DFT results

At the DFT (r2SCAN) level, V2CrPt8 (C2/m) shows an average Bader charge of V of 1.39 e, an average Bader charge of Cr of 1.16 e and an average Bader charge of Pt of -0.49 e. According to hybrid DFT (HSE06), Hf2 K3 Na1 O6 (C2/m, #12) has a calculated minimum direct band gap of 6.14 eV, a calculated Eg (with SOC) of 6.09 eV and a calculated smallest direct gap including spin–orbit coupling (SOC) of 6.09 eV. According to DFT (r2SCAN), Ge4 Ho1 Rh6 (P-6m2, #187) has a bare intraband plasma frequency ħω_p of 3.15 eV, a minimum Drude plasma frequency over polarization directions of 2.97 eV, a lowest bulk plasmon energy of 20.01 eV, a percentage of solar radiation absorbed by an opaque slab of 45 %, a luminous transmittance of a 10 nm thick film of 24 % and a spectral width of the hyperbolic regime of 0.00 eV. At the r2SCAN+rVV10 level, C13H14N2O (P-1) shows an electric field gradient (EFG) Vzz at oxygen nuclei of -13.9 ×10²¹ V/m², an electric field gradient asymmetry η at the oxygen nucleus of 0.23, an absolute value of eQV_zz/h at the oxygen nucleus of 8.62 MHz and a highest-frequency O NQR line of 2.56 MHz.